DFT results

| formula | space group | system | functional | softest optical mode frequency at q = 0 (negative if unstable) [cm-1] | average κ_L at 300 K [W/m-K] | in-plane (⊥ c) lattice thermal conductivity at 300 K [W/m-K] | c-axis lattice thermal conductivity at 300 K [W/m-K] | mean κ_lat of the monoisotopic crystal at T = 300 K [W/m-K] |
|---|---|---|---|---|---|---|---|---|
| GaAlBAs3 | P3m1 | at 2.5 GPa | PBEsol | 55.91 | 27.69 | 30.95 | 21.16 | 28.15 |